{"formula": "Cr5B", "sg": "Pmmn", "xc": "r²SCAN", "maximum on-site magnetic moment [μB]": 2.43, "volume magnetization μ0M [T]": 0.00, "magnitude of the spin polarization at the Fermi level [%]": 0.00}
{"formula": "Sc2SbTe5", "sg": "#10", "xc": "r2SCAN+rVV10", "maximum on-site magnetic moment [μB]": 0.32, "volume magnetization μ0M [T]": 0.00}